First-principles data

- H-terminated Ge(100)-(2×1), one H per dimer atom, etch step (*Ge)2GeF2 + F(g) → (*Ge)GeF3 + *Ge• (F• breaking the Ge-Ge back bond; once the site has reacted with 1 HF), A = 1.28 nm² per surface cell: r2SCAN+rVV10 (remark: its electronic state is in doubt; the saddle covers only part of the step; the saddle may be that of another motion) Ge-F distance at the transition state (a bond that the reaction forms) 2.25 Å, Ge-Ge distance at the transition state (a bond that the reaction breaks) 2.50 Å, lower bound on the transition state's imaginary frequency 135 cm-1